(110) face of bare tungsten, ordered monolayer of the phosphonic acid C10H6F17O3P (R-PO(OH)2 → RPO3* + H2, R = 1H,1H,2H,2H-perfluorodecyl), 2.83 molecules per nm², 1 per cell | r2SCAN+rVV10 on rev-vdW-DF2 geometries (remark: this kind of calculation missed its lab check; such changes were mostly too negative) | change in work function on coating -0.82 eV
(100) face of bare copper, ordered monolayer of the alkyne C6H10 (R-C≡CH → RCC* + ½ H2, R = butyl), 5.26 molecules per nm², 2 per cell | r2SCAN+rVV10 on rev-vdW-DF2 geometries (remark: this kind of calculation missed its lab check; such changes were mostly too negative) | change in work function on coating -1.99 eV
bare monoclinic HfO2(001), ordered monolayer of the phosphonic acid C6H7O3P (R-PO(OH)2 → RPO3H* + H*, R = phenyl, H* on a surface anion), 2.53 molecules per nm², 2 per cell | BEEF-vdW on rev-vdW-DF2 geometries (remark: this kind of calculation missed its lab check; such changes were mostly too negative; protons moved, so the layer isn't quite the equation's product; includes a rearrangement of the surface) | change in work function on coating (the step in the vacuum level, with no band bending) -2.23 eV
(-111) face of bare monoclinic ZrO2, ordered monolayer of the amine C18H39N (R-NH2 → RNH2*, R = octadecyl), 4.51 molecules per nm², 2 per cell | BEEF-vdW on rev-vdW-DF2 geometries (remark: this kind of calculation missed its lab check; such changes were mostly too negative) | change in work function on coating (the step in the vacuum level, with no band bending) -2.43 eV
(0001) face of bare ruthenium, ordered monolayer of the carboxylic acid C12H24O3 (R-COOH → RCOO* + ½ H2, R = 11-hydroxyundecyl), 5.29 molecules per nm², 1 per cell | optB88-vdW on rev-vdW-DF2 geometries (remark: this kind of calculation missed its lab check; such changes were mostly too negative; noisy by about 0.05 eV) | change in work function on coating -2.18 eV
(110) face of bare molybdenum, ordered monolayer of the carboxylic acid C3H6O2 (R-COOH → RCOO* + ½ H2, R = ethyl), 4.09 molecules per nm², 2 per cell | r2SCAN+rVV10 on rev-vdW-DF2 geometries (remark: this kind of calculation missed its lab check; such changes were mostly too negative; a carboxylate has bent over, and binds through its carbon too) | change in work function on coating -0.94 eV
hydroxylated α-Al2O3(0001), with 15.3 bridging OH per nm², ordered monolayer of the aminosilane C10H17NSi (O-H* + R-SiMe2(NMe2) → O-SiMe2R* + HNMe2, R = phenyl), 2.04 molecules per nm², 2 per cell | BEEF-vdW on rev-vdW-DF2 geometries (remark: this kind of calculation missed its lab check; such changes were mostly too negative) | change in work function on coating (the step in the vacuum level, with no band bending) 0.38 eV
pristine anatase TiO2(101), ordered monolayer of the carboxylic acid C7H6O2 (R-COOH → RCOO* + H*, R = phenyl, H* on a surface anion), 5.17 molecules per nm², 2 per cell | BEEF-vdW on rev-vdW-DF2 geometries (remark: this kind of calculation missed its lab check; such changes were mostly too negative; protons moved, so the layer isn't quite the equation's product) | change in work function on coating (the step in the vacuum level, with no band bending) -2.09 eV
bare (100) surface of TiN, ordered monolayer of the thiol C8H18S (R-SH → RS* + ½ H2, R = octyl), 3.2 molecules per nm², 2 per cell | BEEF-vdW on rev-vdW-DF2 geometries (remark: this kind of calculation missed its lab check; such changes were mostly too negative) | change in work function on coating 1.09 eV
silanol-terminated alpha-quartz SiO2(0001) (9.7 OH nm⁻², all geminal), ordered monolayer of the aminosilane C6H17NSi (O-H* + R-SiMe2(NMe2) → O-SiMe2R* + HNMe2, R = ethyl), 3.25 molecules per nm², 2 per cell | optB88-vdW on rev-vdW-DF2 geometries (remark: this kind of calculation missed its lab check; such changes were mostly too negative) | change in work function on coating (the step in the vacuum level, with no band bending) -1.26 eV
bare (111) surface of Cu2O, ordered monolayer of the sulfonic acid C10H5F17O3S (R-SO3H → RSO3* + H*, R = 1H,1H,2H,2H-perfluorodecyl, H* on a surface anion), 3.23 molecules per nm², 1 per cell | optB88-vdW on rev-vdW-DF2 geometries (remark: this kind of calculation missed its lab check; such changes were mostly too negative; a non-stoichiometric surface may be more stable; includes a rearrangement of the surface) | change in work function on coating (the step in the vacuum level, with no band bending) 0.43 eV
H–Si(111) (one H on each surface Si), ordered monolayer of the alkyne C12H5F17 (Si-H* + R-C≡CH → Si-CH=CHR*, R = 1H,1H,2H,2H-perfluorodecyl), 2.23 molecules per nm², 2 per cell | rev-vdW-DF2 (remark: this kind of calculation missed its lab check; such changes were mostly too negative) | change in work function on coating (the step in the vacuum level, with no band bending) -0.23 eV